Q: What does LDA (VWN) give for ScGe2SbTe5 [#156] (+2% biaxial strain in the (0001) plane)?
A: The calculated VBM–CBM gap is 0.38 eV.